Simulation summary

* m-O2Zr, Mo(Zr) defect, charge -1, spin 3/2, about C1 symmetry, nucleus: Zr with 7 O at 2.06 to 2.27 Å, 3.18 Å from the atom with the most spin: r2SCAN on HSE06 geometries (remark: not checked against measurements) quadrupole interaction constant eQV_zz/h for zirconium-91 -21.6 MHz
* HfO4Zr (space group Pc, monoclinic), Ta(Hf)–C(O) complex, polar orthorhombic phase, Hf and Zr in alternate (001) planes, charge 0, spin 1/2, on the O site with 2 Hf and 1 Zr at a mean 2.11 Å, about C1 symmetry, nucleus: Zr with 6 O at 2.04 to 2.30 Å and 1 C at 2.26 Å, 2.26 Å from the atom with the most spin: PBEsol on HSE06 geometries (remark: not checked against measurements; this charge is never the stable one; the sign means little, as η is near 1) quadrupole interaction constant eQV_zz/h for zirconium-91 14.5 MHz